Simulation summary

Within DFT (r2SCAN), Rb4IrS4 (C2/m) (remark: not the ground state) is found to have an average volume per atom of 32 Å^3/atom.
Within hybrid DFT (HSE06), NaBeBi intermetallic (P4/nmm) is found to have a ρ of 5.854 g/cc, an average nearest-neighbor distance ⟨dNN⟩ of 2.824 angstrom, a unit-cell parameter a of 4.294 angstrom, a length of lattice vector c of 7.416 angstrom and a Bi-site bond length averaged over the 4 nearest neighbours of 2.636 angstrom.
Within vdW-DF3-opt1, CdSc2HfO6 (P-6m2) is found to have a DOS near EF (about ±0.2 eV) of 0.105 states/eV per atom.
Pd2Cu3In2 intermetallic (C2/m) was studied in DFT-PBEsol, where its ΔHf equals -0.2 eV per atom.
half-Heusler TbPtSb was studied in BEEF-vdW, where its net spin moment equals 2.0 Bohr magnetons per atom.
tantalum niobium oxide (TaNbO5) (Pm) (+2.4% biaxial (001) strain at constant perpendicular cell length) was studied in DFT (LDA) (remark: doubtful), where its average electron effective mass equals 0.42 m0.
Cs3 F1 S1 (Pm-3m) (constrained to the Rb3SF lattice) was studied in DFT (LDA), where its calculated energy band gap equals 2.4 eV.
rubidium palladium hydride (Rb2PdH6) (Fm-3m) (biaxially strained by +0.5% in the (001) plane) was studied in G0W0+BSE, where its binding energy E_bind of the lowest momentum-direct exciton equals 1.385 eV and its BSE refractive index at 589 nm equals 1.763.
B2 CoAl (Pm-3m) was studied in r2SCAN-L, where its DOS near EF (about ±0.2 eV) equals 0.437 states/eV per atom and its average electron speed at the Fermi level equals 2.750 10⁵ m/s.
Within HISS, NiCu2 intermetallic (C2/m) (P = 16 GPa) is found to have a DOS near EF (about ±0.2 eV) of 0.297 states/eV per atom.
As1 Sb2 Te4 (R-3m) was studied in TM, where its DOS near EF (about ±0.2 eV) equals 0.525 states/eV per atom.
Within DFT-PBEsol, manganese chloride (MnCl2) (P4/nbm) (remark: doubtful) is found to have a reciprocal of the direction-averaged inverse hole effective mass of 3.281 m0.